Calculated properties

crystal; system; functional; remark; result
amorphous TiO2 film surface with an areal OH density of 4.1/nm²; "reaction [C2H5O]* + Ru(EtCp)2 → EtCp* + [C2H5O]Ru(EtCp) (Ru(EtCp)2 = bis(ethylcyclopentadienyl)ruthenium) at a full inhibitor layer of ethanol (bound by EtOH + OH* → C2H5O* + H2O; 4.1 per nm²), less one molecule per cell,, 1.46 nm² cell"; r2SCAN+rVV10; "not checked against measurements; from a constrained structure, not a true saddle; one patch of a glass that a learned potential made; the constraint may raise the top; the products lie above the transition state"; saddle-point energy relative to the isolated reactants 1.84 eV
amorphous Al2O3 film surface with an areal OH density of 7.2/nm²; "reaction O-H* + MoO2Cl2 → O-MoO2Cl* + HCl at a full inhibitor layer of trichloro(propyl)silane (bound by Si(nPr)Cl3 + H* → SiC3H7Cl2* + HCl; 2.7 per nm²), less one molecule per cell,, 1.11 nm² cell"; rev-vdW-DF2//r2SCAN+rVV10; "not checked against measurements; a higher saddle may lie on the way; one patch of a glass that a learned potential made; the slab has a lower form"; "saddle-point energy relative to the isolated reactants -0.23 eV; E_TS − E_IS, with the adsorbed state as initial state (IS) 0.69 eV"
bare W(110); "reaction MoCl5 → MoCl4* + Cl* at a full inhibitor layer of pyrrole (bound by pyrrole → C4H4N* + ½ H2; 4.7 per nm²), 1.48 nm² cell"; optB88-vdW//r2SCAN+rVV10; "not checked against measurements; from a constrained structure, not a true saddle; the top may be a constrained point on the way into the layer"; "saddle-point energy relative to the isolated reactants -0.38 eV; increase in TS energy caused by the inhibitor, relative to the uninhibited surface, each at its best site 5.61 eV"
amorphous SiO2 with 4.1 OH per nm²; "reaction O-[C2H6ClSi]* + Hf(NMe2)4 → O-Hf(NMe2)3* + [C2H6ClSi]NMe2 (Hf(NMe2)4 = tetrakis(dimethylamido)hafnium) at a full inhibitor layer of dichlorodimethylsilane (bound by SiMe2Cl2 + H* → SiC2H6Cl* + HCl; 2.8 per nm²), 1.45 nm² cell"; rev-vdW-DF2//r2SCAN+rVV10; "not checked against measurements; an unconfirmed saddle; one patch of a glass that a learned potential made; the slab has a lower form"; "saddle-point energy relative to the isolated reactants 2.14 eV; E_TS − E_IS, with the adsorbed state as initial state (IS) 2.74 eV"